Formula	Space group	Functional	Remark	Bulk-to-shear modulus ratio	Compressional wave velocity [km s⁻¹]	Shear wave velocity [km s⁻¹]	Average elastic wave velocity v_m [km s⁻¹]	θ_D [K]	Glass limit of κ_lat [W/(m K)]
Sc2MnFeSi2C	Cm	DFT-r2SCAN	metallic, and in good metals electrons carry most of the heat	1.57	7.12	4.18	4.63	571	1.5
Ag2P2O7	C2/c	DFT-r2SCAN	-	1.65	4.15	2.40	2.67	334	0.88
SrBi2FeO6	R3	r2SCAN+U	-	3.89	4.53	1.98	2.24	272	0.79
Sc2VFe3	P63/mmc	DFT-r2SCAN	metallic, and in good metals electrons carry most of the heat	1.77	5.55	3.15	3.51	421	1.1
La3Mg4Rh4	Immm	DFT-r2SCAN	metallic, and in good metals electrons carry most of the heat	3.32	4.04	1.87	2.11	226	0.56
CuSbAs2	I-42d	r2SCAN+rVV10	-	2.23	4.37	2.32	2.59	268	0.60
Ti4Ta2NbMo2	P-1	DFT-r2SCAN	metallic, and in good metals electrons carry most of the heat	2.99	5.12	2.46	2.77	321	0.85
Ba2VO4	P21/c	r2SCAN+U	-	2.10	4.60	2.48	2.77	319	0.79
CoNi3	R-3m	DFT-r2SCAN	metallic, and in good metals electrons carry most of the heat	2.06	6.30	3.42	3.82	518	1.5
CaCoRuB2	I-4m2	DFT-r2SCAN	metallic, and in good metals electrons carry most of the heat	1.66	5.54	3.20	3.55	438	1.1
BaPdGa2Ge	I4mm	DFT-r2SCAN	metallic, and in good metals electrons carry most of the heat	2.24	3.95	2.09	2.34	249	0.58
Sr6ZnIn5	Cmmm	DFT-r2SCAN	metallic, and in good metals electrons carry most of the heat	1.59	3.37	1.97	2.19	203	0.40
PtCuAl2	Fm-3m	DFT-r2SCAN	metallic, and in good metals electrons carry most of the heat	3.84	4.96	2.18	2.46	306	0.91
CaMg3Ag2	P6/mmm	DFT-r2SCAN	metallic, and in good metals electrons carry most of the heat	1.90	4.45	2.48	2.76	289	0.65
ScRh4ZnGa2	P4/mmm	DFT-r2SCAN	metallic, and in good metals electrons carry most of the heat	2.14	5.66	3.04	3.39	419	1.1
C6H10O5	C2	r2SCAN+rVV10	-	1.89	4.07	2.27	2.52	378	1.2